monoclinic Sr3Ga2N4 [C2/c] by r²SCAN => n(Ga 4s) per atom summed over filled states 0.8, centre of gravity of the occupied Ga 4s states with respect to the top of the valence band -7.01 eV, n(Ga 4p) per atom summed over filled states 1.1, centre of gravity of the occupied Ga 4p states with respect to the top of the valence band -2.97 eV, n(N 2p) per atom summed over filled states 4.5, centre of gravity of the occupied N 2p states with respect to the top of the valence band -1.69 eV